Relaxed structures from a DFT study of the reaction O-H* + HfCp(NMe2)3 → O-Hf(C5H5)(NMe2)2* + HNMe2 (first ligand exchange) on hydroxylated monoclinic ZrO2(-111), with 4.5 bridging OH per nm²

They can include metastable forms, forms that only their symmetry keeps from distorting, and reference structures, such as a clean host or a free molecule. Many lattices were held, and may come from another functional. Learned potentials proposed many of the starting structures, and made any amorphous part.

A slab (11 C, 35 H, 1 Hf, 3 N, 78 O and 36 Zr atoms), relaxed in r2SCAN+rVV10 with the first 45 atoms held:
164
Lattice="11.9703 0 0 -4.9808 11.1149 0 0 0 30" pbc="T T F"
H 0.136 2.003 6.001
H 6.455 5.707 6.001
H 0.808 9.414 6
H 7.439 2.71 6.131
H 1.79 6.416 6.131
H -3.862 10.115 6.135
O -0.314 2.757 6.399
O 6.005 6.461 6.4
O 0.357 10.167 6.4
O 7.946 3.331 6.665
O 2.297 7.037 6.664
O -3.355 10.739 6.665
O 10.665 0.424 7.316
O 5.014 4.129 7.315
O -0.636 7.834 7.316
O 4.15 0.677 7.63
O 8.146 0.699 7.563
Zr 9.684 2.355 7.648
O -1.501 4.382 7.631
O 2.496 4.404 7.561
Zr 4.033 6.059 7.648
O -3.154 8.109 7.562
O 4.819 8.087 7.63
Zr -1.617 9.764 7.648
Zr 3.741 2.632 8.046
Zr -1.91 6.337 8.046
Zr 4.411 10.042 8.046
Zr 6.226 0.108 8.101
Zr 0.575 3.813 8.1
Zr 6.894 7.518 8.101
O 1.75 2.014 8.175
O 8.07 5.719 8.178
O 2.42 9.424 8.178
Zr 0.501 0.4 8.405
Zr 6.821 4.106 8.405
Zr 1.17 7.811 8.405
O 5.89 2.14 8.743
O 0.24 5.845 8.743
O 6.559 9.55 8.743
O -0.659 2.231 9.026
O 5.661 5.936 9.027
O 0.01 9.641 9.027
O 8.57 3.07 9.241
O 2.919 6.775 9.241
O -2.731 10.48 9.24
O 3.796 3.006 9.989
O -1.849 6.721 9.99
O 4.47 10.431 9.984
O 6.678 0.2 10.321
O 1.034 3.9 10.319
O 7.354 7.601 10.313
O 0.244 0.314 10.55
O 6.564 4.02 10.546
O 0.908 7.724 10.55
Zr 5.56 2.032 10.845
Zr -0.087 5.737 10.848
Zr 6.227 9.443 10.842
O 4.244 0.462 11.039
O -1.407 4.172 11.007
O 4.917 7.871 11.011
Zr -0.286 2.34 11.168
Zr 6.037 6.044 11.169
Zr 0.388 9.757 11.196
Zr 8.617 3.555 11.263
Zr 2.968 7.26 11.255
Zr -2.677 10.958 11.279
O 9.741 1.73 11.418
O 4.089 5.431 11.411
O -1.559 9.133 11.438
Zr 8.425 0.162 11.581
Zr 2.774 3.866 11.586
Zr -2.875 7.559 11.577
O 1.783 1.867 11.884
O 8.1 5.582 11.887
O 2.457 9.287 11.859
O 7.301 1.994 12.116
O 1.651 5.698 12.111
O -4.004 9.392 12.101
O 4.546 2.899 12.436
O 5.197 10.288 12.435
O -1.109 6.591 12.453
O -0.23 2.85 13.187
O 6.096 6.523 13.197
O 0.457 10.232 13.227
O 8.991 3.66 13.395
O 3.342 7.355 13.388
O -2.33 11.04 13.46
O 8.105 0.049 13.687
O 2.435 3.754 13.686
O -3.188 7.467 13.694
Zr 1.521 1.772 14.004
Zr 7.839 5.477 14.024
Zr 2.211 9.181 13.997
O 0.235 0.185 14.22
O 0.923 7.583 14.246
Zr 7.774 2.084 14.336
O 6.589 3.877 14.258
Zr 2.104 5.786 14.325
Zr -3.56 9.476 14.294
Zr 4.599 3.259 14.377
Zr -1.057 6.995 14.393
Zr 5.249 10.666 14.383
O 9.835 1.524 14.804
Zr -1.351 3.555 14.78
O 4.177 5.211 14.797
Zr 4.964 7.246 14.783
O 6.479 8.879 14.803
O 5.855 1.496 14.895
O 0.177 5.211 14.875
O -1.519 8.99 14.921
Zr -0.621 10.975 14.913
O 3.321 1.739 15.041
O -2.328 5.476 15.096
O 3.988 9.161 15.121
O 1.166 9.911 15.712
O 0.401 2.57 15.758
O 6.693 6.258 15.768
O 8.658 3.156 16.035
O 2.99 6.843 16.026
O -3.201 10.488 16.222
H 0.906 3.21 16.274
H 7.176 6.856 16.35
H 1.664 10.443 16.34
H -3.962 11.085 16.267
H 8.206 3.906 16.442
H 2.542 7.611 16.403
H -2.948 7.518 16.521
H 11.6 0.622 16.862
H -0.4 8.243 17.038
H 4.41 2.245 17.22
H 5.613 10.274 17.168
N 4.138 0.128 17.397
H 2.726 1.731 17.371
C -2.53 7.723 17.495
C 6.243 11.061 17.64
C 3.745 1.515 17.711
H 6.17 0.611 17.826
C -1.184 8.067 17.764
H 0.757 10.011 18.065
H 10.532 0.577 18.22
C 0.394 11.034 18.161
Hf -2.634 10.095 18.3
N -4.692 10.512 18.489
C -3.242 7.7 18.716
H 3.803 1.696 18.79
H 7.675 7.488 18.84
H 5.221 0.123 19.229
C -1.069 8.26 19.157
H 5.906 9.268 19.536
H 1.222 1.447 19.593
C -2.337 8.042 19.746
H -0.164 8.54 19.677
C 6.652 10.062 19.722
N -2.355 11.071 20.119
H 6.121 10.883 20.229
C 1.883 1.172 20.417
H 7.392 9.672 20.424
H 2.557 2.021 20.618
H -2.576 8.137 20.795
H -0.911 9.888 21.12
H 1.263 1.043 21.32
C -1.516 10.782 21.264
H 4.157 0.5 21.48
H -2.12 10.639 22.177

A slab (11 C, 35 H, 1 Hf, 3 N, 78 O and 36 Zr atoms), relaxed in r2SCAN+rVV10 with the first 45 atoms held:
164
Lattice="11.9703 0 0 -4.9808 11.1149 0 0 0 30" pbc="T T F"
H 0.136 2.003 6.001
H 6.455 5.707 6.001
H 0.808 9.414 6
H 7.439 2.71 6.131
H 1.79 6.416 6.131
H -3.862 10.115 6.135
O -0.314 2.757 6.399
O 6.005 6.461 6.4
O 0.357 10.167 6.4
O 7.946 3.331 6.665
O 2.297 7.037 6.664
O -3.355 10.739 6.665
O 10.665 0.424 7.316
O 5.014 4.129 7.315
O -0.636 7.834 7.316
O 4.15 0.677 7.63
O 8.146 0.699 7.563
Zr 9.684 2.355 7.648
O -1.501 4.382 7.631
O 2.496 4.404 7.561
Zr 4.033 6.059 7.648
O -3.154 8.109 7.562
O 4.819 8.087 7.63
Zr -1.617 9.764 7.648
Zr 3.741 2.632 8.046
Zr -1.91 6.337 8.046
Zr 4.411 10.042 8.046
Zr 6.226 0.108 8.101
Zr 0.575 3.813 8.1
Zr 6.894 7.518 8.101
O 1.75 2.014 8.175
O 8.07 5.719 8.178
O 2.42 9.424 8.178
Zr 0.501 0.4 8.405
Zr 6.821 4.106 8.405
Zr 1.17 7.811 8.405
O 5.89 2.14 8.743
O 0.24 5.845 8.743
O 6.559 9.55 8.743
O -0.659 2.231 9.026
O 5.661 5.936 9.027
O 0.01 9.641 9.027
O 8.57 3.07 9.241
O 2.919 6.775 9.241
O -2.731 10.48 9.24
O 3.796 3.009 9.992
O -1.85 6.725 9.989
O 4.474 10.444 9.979
O 6.68 0.203 10.319
O 1.037 3.898 10.321
O 7.354 7.598 10.309
O 0.244 0.318 10.55
O 6.567 4.024 10.546
O 0.908 7.723 10.549
Zr 5.559 2.033 10.844
Zr -0.088 5.737 10.846
Zr 6.232 9.441 10.84
O 4.245 0.464 11.035
O -1.408 4.171 11
O 4.915 7.868 10.993
Zr -0.28 2.339 11.176
Zr 6.036 6.047 11.163
Zr 0.388 9.758 11.19
Zr 8.621 3.56 11.26
Zr 2.97 7.258 11.251
Zr -2.682 10.959 11.284
O 9.746 1.731 11.435
O 4.091 5.43 11.419
O -1.553 9.135 11.44
Zr 8.425 0.162 11.573
Zr 2.772 3.861 11.593
Zr -2.877 7.572 11.583
O 1.789 1.868 11.898
O 8.098 5.591 11.889
O 2.456 9.288 11.853
O 7.303 2.002 12.115
O 1.652 5.694 12.115
O -4.003 9.391 12.084
O 4.556 2.905 12.44
O -1.113 6.588 12.448
O 5.169 10.248 12.426
O -0.213 2.889 13.185
O 6.104 6.556 13.195
O 0.469 10.245 13.221
O 8.993 3.679 13.394
O 3.354 7.357 13.384
O -2.304 11.037 13.455
O 8.111 0.057 13.686
O 2.446 3.755 13.701
O -3.179 7.494 13.71
Zr 1.521 1.756 14.028
Zr 7.848 5.497 14.018
Zr 2.222 9.185 13.985
O 0.211 0.193 14.052
O 0.941 7.586 14.221
Zr 7.78 2.097 14.324
O 6.598 3.9 14.279
Zr 2.112 5.787 14.322
Zr -3.553 9.52 14.337
Zr 4.607 3.262 14.378
Zr -1.04 7.007 14.382
Zr 5.253 10.687 14.358
O 9.843 1.541 14.781
Zr -1.343 3.571 14.769
O 4.191 5.222 14.814
Zr 4.962 7.247 14.777
O 5.872 1.503 14.893
O 0.192 5.223 14.9
O 6.494 8.917 14.904
O -1.452 8.971 14.937
Zr -0.614 10.965 14.898
O 3.339 1.74 15.037
O -2.32 5.49 15.101
O 3.996 9.165 15.113
O 1.187 9.91 15.718
O 0.387 2.579 15.764
O 6.728 6.307 15.78
O 8.669 3.153 16.041
O 2.986 6.857 16.028
H 7.24 7.036 16.15
O -3.187 10.539 16.108
H 0.898 3.256 16.224
H 1.698 10.504 16.277
H 11.592 0.323 16.442
H 8.209 3.908 16.43
H 2.53 7.634 16.375
H -2.605 7.204 16.675
H 5.021 10.703 16.968
H 4.696 2.247 17.242
H 2.958 1.916 17.273
H 6.68 9.173 17.312
C 6.019 11.054 17.275
N 4.197 0.185 17.412
H -0.262 8.339 17.389
C -2.374 7.673 17.622
C 3.916 1.607 17.688
H 6.233 0.589 17.855
N 6.756 9.969 17.949
Hf -2.691 10.182 17.948
H 10.839 0.77 17.961
C -1.137 8.228 18.019
H 0.774 10.005 18.084
H 0.839 1.637 18.161
C 0.435 11.035 18.182
H 7.691 7.392 18.714
C -3.265 7.765 18.71
H 3.912 1.796 18.77
H 5.005 9.459 19.061
C 1.125 1.575 19.216
C 6.075 9.651 19.214
H 5.265 0.132 19.252
H 1.7 2.488 19.448
C -1.265 8.64 19.371
N 1.894 0.378 19.495
H 6.525 8.784 19.693
H 0.201 1.622 19.819
C -2.583 8.364 19.794
H 6.187 10.503 19.888
H -0.493 9.108 19.965
H -3.004 8.586 20.764
C 2.347 0.404 20.866
H 2.933 1.314 21.079
H -1.999 10.662 21.098
H 1.503 0.403 21.578

A slab (11 C, 35 H, 1 Hf, 3 N, 78 O and 36 Zr atoms), relaxed in r2SCAN+rVV10 with the first 45 atoms held:
164
Lattice="11.9703 0 0 -4.9808 11.1149 0 0 0 30" pbc="T T F"
H 0.136 2.003 6.001
H 6.455 5.707 6.001
H 0.808 9.414 6
H 7.439 2.711 6.131
H 1.79 6.416 6.131
H -3.862 10.115 6.135
O -0.314 2.757 6.399
O 6.005 6.461 6.4
O 0.357 10.167 6.4
O 7.946 3.331 6.665
O 2.297 7.037 6.664
O -3.355 10.739 6.665
O 10.665 0.424 7.316
O 5.014 4.129 7.315
O -0.636 7.834 7.316
O 4.149 0.677 7.63
O 8.146 0.699 7.563
Zr 9.684 2.355 7.648
O -1.501 4.382 7.631
O 2.496 4.404 7.561
Zr 4.033 6.059 7.648
O -3.155 8.109 7.562
O 4.819 8.087 7.63
Zr -1.617 9.764 7.648
Zr 3.741 2.632 8.046
Zr -1.91 6.337 8.046
Zr 4.411 10.042 8.046
Zr 6.226 0.108 8.101
Zr 0.575 3.813 8.1
Zr 6.894 7.518 8.101
O 1.751 2.014 8.175
O 8.07 5.719 8.178
O 2.42 9.424 8.178
Zr 0.501 0.4 8.405
Zr 6.821 4.106 8.405
Zr 1.17 7.811 8.405
O 5.89 2.14 8.743
O 0.24 5.845 8.743
O 6.559 9.55 8.743
O -0.659 2.231 9.026
O 5.661 5.936 9.027
O 0.01 9.641 9.027
O 8.57 3.07 9.241
O 2.919 6.775 9.241
O -2.731 10.48 9.241
O 3.802 3.026 9.975
O -1.856 6.707 9.988
O 4.469 10.427 9.997
O 6.689 0.189 10.314
O 1.019 3.903 10.312
O 7.354 7.6 10.328
O 0.236 0.314 10.547
O 6.566 4.017 10.549
O 0.917 7.731 10.548
Zr 5.563 2.027 10.838
Zr -0.09 5.737 10.84
Zr 6.223 9.452 10.863
O 4.247 0.462 11.001
O 4.916 7.88 11.012
O -1.406 4.163 11.06
Zr -0.284 2.34 11.183
Zr 6.039 6.04 11.172
Zr 0.391 9.753 11.173
Zr -2.679 10.967 11.249
Zr 8.618 3.532 11.286
Zr 2.971 7.272 11.263
O 9.742 1.721 11.43
O 4.093 5.44 11.419
O -1.561 9.134 11.411
Zr 8.431 0.153 11.597
Zr 2.771 3.872 11.559
Zr -2.878 7.568 11.583
O 1.783 1.882 11.845
O 8.109 5.547 11.903
O 2.456 9.3 11.901
O 7.293 1.98 12.105
O 1.653 5.701 12.098
O -3.997 9.409 12.11
O 4.512 2.879 12.408
O -1.113 6.599 12.425
O 5.22 10.314 12.483
O -0.238 2.768 13.232
O 6.093 6.548 13.189
O 0.454 10.25 13.191
O 3.352 7.369 13.391
O -2.31 11.069 13.381
O 8.985 3.57 13.517
O 8.169 0.109 13.729
O 2.444 3.758 13.663
O -3.232 7.452 13.676
Zr 1.55 1.761 13.984
Zr 7.834 5.467 14.02
Zr 2.172 9.191 14.041
O 6.537 3.893 14.192
O 0.938 7.57 14.187
O 0.247 0.176 14.253
Zr 4.557 3.263 14.342
Zr 2.135 5.798 14.311
Zr -3.548 9.492 14.301
Zr 7.697 2.08 14.355
Zr -1.057 6.98 14.357
Zr 5.267 10.71 14.454
O 5.775 1.488 14.746
O 4.176 5.23 14.797
Zr 4.969 7.262 14.775
O -1.498 8.917 14.754
O 6.486 8.905 14.847
Zr -0.689 10.953 14.801
Zr -1.225 3.616 14.891
O 0.207 5.211 14.862
O -2.319 5.456 15.029
O 3.312 1.769 15.125
O 3.988 9.186 15.102
O 9.722 1.573 15.31
O 0.543 2.535 15.683
O 0.97 9.883 15.698
O 6.709 6.256 15.768
O 2.99 6.873 16.018
O -2.639 10.552 16.008
H 1.069 3.031 16.315
O 7.937 3.026 16.305
H 7.22 6.887 16.29
H 1.929 0.213 16.407
H 7.948 0.148 16.477
H 2.548 7.61 16.459
H 1.384 10.282 16.489
H 7.223 3.616 16.574
H 6.896 10.699 16.809
H 5.127 10.346 16.895
H 8.887 5.198 17.238
H 5.894 1.721 17.338
N -1.43 3.851 17.264
H -1.507 5.974 17.428
C 7.611 0.267 17.508
C 6.021 10.627 17.473
Hf 9.281 2.025 17.705
H 0.501 4.631 17.719
C -2.103 5.087 17.698
C 6.385 0.933 17.893
H 0.317 2.867 17.983
C -0.184 3.83 18.047
H 6.196 9.755 18.125
N 10.769 0.716 18.228
H 3.683 9.657 18.501
C 2.866 10.368 18.505
H 7.4 4.242 18.72
H -2.218 5.09 18.79
H 0.794 0.836 18.949
C 5.961 0.389 19.094
H -0.395 4.012 19.111
C -0.249 0.818 19.314
N 8.609 2.687 19.497
C 1.879 10.47 19.47
H 5.099 0.716 19.664
C 7.593 3.711 19.657
H -0.409 1.725 19.9
H 6.644 3.265 19.991
H 6.657 11.072 19.996
H 7.892 4.465 20.402
H 1.817 9.877 20.374
H 9.486 1.149 20.644
C 8.803 1.991 20.759
H 7.847 1.586 21.123
H 9.2 2.669 21.531

A slab (11 C, 35 H, 1 Hf, 3 N, 78 O and 36 Zr atoms), relaxed in r2SCAN+rVV10 with the first 45 atoms held:
164
Lattice="11.9703 0 0 -4.9808 11.1149 0 0 0 30" pbc="T T F"
H 0.136 2.003 6.001
H 6.455 5.707 6.001
H 0.808 9.414 6
H 7.439 2.711 6.131
H 1.79 6.416 6.131
H -3.862 10.115 6.135
O -0.314 2.757 6.399
O 6.005 6.461 6.4
O 0.357 10.167 6.4
O 7.946 3.331 6.665
O 2.297 7.037 6.664
O -3.355 10.739 6.665
O 10.665 0.424 7.316
O 5.014 4.129 7.315
O -0.636 7.834 7.316
O 4.149 0.677 7.63
O 8.146 0.699 7.563
Zr 9.684 2.355 7.648
O -1.501 4.382 7.631
O 2.496 4.404 7.561
Zr 4.033 6.059 7.648
O -3.155 8.109 7.562
O 4.819 8.087 7.63
Zr -1.617 9.764 7.648
Zr 3.741 2.632 8.046
Zr -1.91 6.337 8.046
Zr 4.411 10.042 8.046
Zr 6.226 0.108 8.101
Zr 0.575 3.813 8.1
Zr 6.894 7.518 8.101
O 1.751 2.014 8.175
O 8.07 5.719 8.178
O 2.42 9.424 8.178
Zr 0.501 0.4 8.405
Zr 6.821 4.106 8.405
Zr 1.17 7.811 8.405
O 5.89 2.14 8.743
O 0.24 5.845 8.743
O 6.559 9.55 8.743
O -0.659 2.231 9.026
O 5.661 5.936 9.027
O 0.01 9.641 9.027
O 8.57 3.07 9.241
O 2.919 6.775 9.241
O -2.731 10.48 9.241
O 3.803 3.029 9.972
O -1.857 6.708 9.987
O 4.471 10.426 9.999
O 6.689 0.19 10.315
O 1.017 3.904 10.31
O 7.354 7.601 10.328
O 0.236 0.312 10.548
O 6.566 4.018 10.548
O 0.916 7.731 10.547
Zr 5.562 2.027 10.836
Zr -0.091 5.738 10.839
Zr 6.223 9.451 10.865
O 4.247 0.461 10.999
O 4.917 7.88 11.011
O -1.406 4.162 11.058
Zr -0.286 2.339 11.184
Zr 6.04 6.041 11.175
Zr 0.391 9.753 11.175
Zr -2.678 10.965 11.249
Zr 8.619 3.534 11.285
Zr 2.972 7.273 11.262
O 9.741 1.72 11.428
O 4.095 5.442 11.422
O -1.561 9.133 11.411
Zr 8.431 0.152 11.597
Zr 2.77 3.874 11.552
Zr -2.879 7.569 11.584
O 1.783 1.883 11.839
O 8.109 5.548 11.903
O 2.459 9.299 11.896
O 7.294 1.982 12.102
O 1.654 5.703 12.093
O -3.998 9.409 12.114
O 4.504 2.877 12.399
O -1.121 6.592 12.423
O 5.22 10.309 12.491
O -0.244 2.759 13.235
O 6.094 6.56 13.194
O 0.459 10.247 13.19
O 3.359 7.374 13.393
O -2.309 11.07 13.381
O 8.991 3.571 13.516
O 8.169 0.11 13.726
O 2.445 3.761 13.653
O -3.238 7.45 13.678
Zr 1.553 1.761 13.974
Zr 7.839 5.468 14.019
Zr 2.175 9.188 14.037
O 6.528 3.9 14.15
O 0.939 7.562 14.16
O 0.248 0.177 14.263
Zr 7.681 2.088 14.337
Zr 4.551 3.266 14.332
Zr 2.133 5.798 14.306
Zr -3.547 9.494 14.306
Zr -1.057 6.981 14.353
Zr 5.259 10.703 14.461
O 5.768 1.492 14.71
O -1.498 8.915 14.732
O 4.175 5.233 14.798
Zr 4.969 7.262 14.781
Zr -0.686 10.953 14.806
Zr -1.222 3.624 14.902
O 0.203 5.216 14.86
O 6.483 8.915 14.872
O -2.32 5.46 15.045
O 3.31 1.773 15.123
O 3.987 9.191 15.122
O 9.714 1.549 15.345
O 0.564 2.572 15.657
O 0.956 9.848 15.676
O 6.707 6.237 15.769
O 2.978 6.873 16.017
O -2.611 10.538 16.006
H 1.078 3.016 16.336
O 7.937 3.091 16.256
H 7.221 6.844 16.316
H 1.961 0.187 16.428
H 7.701 0.382 16.362
H 7.282 3.754 16.505
H 2.534 7.609 16.457
H 1.355 10.1 16.532
H -0.093 0.615 16.649
N -1.411 3.761 17.261
H 8.938 5.146 17.279
C 7.372 0.418 17.404
H 5.674 1.895 17.363
H 6.668 10.11 17.373
H -1.436 5.884 17.471
C 11.725 0.076 17.586
Hf 9.194 1.971 17.651
C -2.05 5.005 17.727
C 6.137 1.032 17.822
H 0.56 4.407 17.78
H 0.254 2.654 18.017
C -0.188 3.648 18.075
H 0.672 0.199 18.192
H 3.395 9.671 18.156
C 2.579 10.378 18.247
N 10.563 0.576 18.277
H 6.796 3.6 18.665
H -2.165 4.987 18.818
C 5.669 0.341 18.927
H -0.412 3.831 19.133
C 1.563 10.365 19.19
N 8.588 2.775 19.421
H 5.405 9.898 19.386
H 4.793 0.599 19.511
C 5.43 10.988 19.542
C 7.376 3.555 19.59
H 7.606 4.588 19.902
H 9.484 0.15 20.047
H 1.462 9.657 20.003
H 11.258 0.084 20.216
H 6.72 3.112 20.353
H 10.303 2.27 20.541
C 9.347 2.782 20.658
H 9.557 3.813 20.99
H 8.792 2.289 21.472

A slab (11 C, 35 H, 1 Hf, 3 N, 78 O and 36 Zr atoms), relaxed in r2SCAN+rVV10 with the first 45 atoms held:
164
Lattice="11.9703 0 0 -4.9808 11.1149 0 0 0 30" pbc="T T F"
H 0.136 2.003 6.001
H 6.455 5.707 6.001
H 0.808 9.414 6
H 7.439 2.711 6.131
H 1.79 6.416 6.131
H -3.862 10.115 6.135
O -0.314 2.757 6.399
O 6.005 6.461 6.4
O 0.357 10.167 6.4
O 7.946 3.331 6.665
O 2.297 7.037 6.664
O -3.355 10.739 6.665
O 10.665 0.424 7.316
O 5.014 4.129 7.315
O -0.636 7.834 7.316
O 4.149 0.677 7.63
O 8.146 0.699 7.563
Zr 9.684 2.355 7.648
O -1.501 4.382 7.631
O 2.496 4.404 7.561
Zr 4.033 6.059 7.648
O -3.155 8.109 7.562
O 4.819 8.087 7.63
Zr -1.617 9.764 7.648
Zr 3.741 2.632 8.046
Zr -1.91 6.337 8.046
Zr 4.411 10.042 8.046
Zr 6.226 0.108 8.101
Zr 0.575 3.813 8.1
Zr 6.894 7.518 8.101
O 1.751 2.014 8.175
O 8.07 5.719 8.178
O 2.42 9.424 8.178
Zr 0.501 0.4 8.405
Zr 6.821 4.106 8.405
Zr 1.17 7.811 8.405
O 5.89 2.14 8.743
O 0.24 5.845 8.743
O 6.559 9.55 8.743
O -0.659 2.231 9.026
O 5.661 5.936 9.027
O 0.01 9.641 9.027
O 8.57 3.07 9.241
O 2.919 6.775 9.241
O -2.731 10.48 9.241
O 3.796 3.008 9.982
O -1.858 6.701 9.987
O 4.463 10.433 9.997
O 6.69 0.186 10.317
O 1.02 3.896 10.309
O 7.351 7.595 10.332
O 0.239 0.32 10.543
O 6.567 4.015 10.546
O 0.92 7.732 10.549
Zr 5.569 2.024 10.842
Zr -0.091 5.732 10.838
Zr 6.214 9.458 10.871
O 4.251 0.465 11.02
O 4.918 7.876 11.032
O -1.407 4.164 11.079
Zr -0.278 2.338 11.181
Zr 6.04 6.035 11.167
Zr 0.393 9.754 11.167
Zr -2.681 10.972 11.247
Zr 8.613 3.524 11.289
Zr 2.971 7.259 11.26
O 9.744 1.729 11.434
O 4.085 5.431 11.389
O -1.562 9.139 11.406
Zr 8.442 0.157 11.615
Zr 2.773 3.865 11.569
Zr -2.877 7.573 11.578
O 1.781 1.879 11.864
O 8.11 5.535 11.916
O 2.462 9.3 11.908
O 7.291 1.977 12.111
O 1.642 5.687 12.097
O -3.992 9.421 12.097
O 4.546 2.912 12.425
O -1.096 6.622 12.417
O 5.22 10.329 12.472
O -0.231 2.771 13.23
O 6.072 6.464 13.192
O 0.445 10.222 13.193
O 3.317 7.314 13.372
O -2.319 11.08 13.387
O 8.953 3.562 13.554
O 2.437 3.743 13.672
O -3.226 7.465 13.661
O 8.182 0.11 13.771
Zr 1.526 1.768 14.01
Zr 7.808 5.473 14.033
Zr 2.168 9.168 14.019
O 0.241 0.179 14.277
Zr 2.139 5.784 14.313
Zr -1.06 6.992 14.347
O 0.939 7.584 14.276
Zr -3.561 9.492 14.292
Zr 7.705 2.046 14.435
Zr 4.564 3.245 14.368
O 6.578 3.859 14.414
Zr 5.265 10.662 14.489
O 5.736 1.444 14.734
O 6.48 8.875 14.695
Zr -1.247 3.651 14.843
O 0.195 5.209 14.82
O 4.172 5.205 14.79
Zr 4.961 7.237 14.784
O -1.48 8.925 14.768
Zr -0.706 10.953 14.779
O -2.33 5.489 15.011
O 3.986 9.102 14.989
O 3.288 1.771 15.151
O 9.794 1.664 15.312
O 0.471 2.533 15.756
O 6.704 6.319 15.755
O 1.046 9.98 15.761
O 3.013 6.835 16.023
O -2.654 10.534 16.015
H 7.165 6.932 16.34
H 1.549 10.565 16.34
H 1.907 0.193 16.409
H 1.022 3.001 16.391
H 2.604 7.597 16.454
H 11.26 0.299 16.575
O 7.751 2.206 16.554
H 3.48 11.113 16.742
H 6.92 2.347 17.017
H 8.164 4.513 17.021
C 5.681 10.639 17.062
N -1.752 3.943 17.187
H 9.277 5.849 17.321
C 4.255 10.593 17.299
H -0.366 5.54 17.401
C 9.071 4.796 17.553
Hf 9.692 1.858 17.689
H 0.789 0.872 17.821
H 0.291 3.942 17.82
C 6.255 9.581 17.798
C -0.601 4.566 17.858
H 7.32 9.402 17.892
C 4.003 9.487 18.119
C 5.228 8.863 18.417
H 3.02 9.158 18.436
H 8.879 4.728 18.635
H 6.95 3.417 18.673
C 0.669 1.32 18.806
H 1.417 2.13 18.899
H -0.818 4.742 18.918
N -0.675 1.815 19.011
H 5.355 7.995 19.051
H 6.225 1.866 19.185
N 8.352 1.936 19.239
C 7.059 2.573 19.359
H 0.939 0.553 19.551
H 9.455 0.435 20.238
H 7.703 0.225 20.301
C 8.51 0.974 20.323
C -0.715 2.439 20.324
H 6.913 2.974 20.373
H 0.07 3.207 20.425
H 10.291 2.913 20.508
H -0.534 1.7 21.123
H 8.477 1.47 21.306
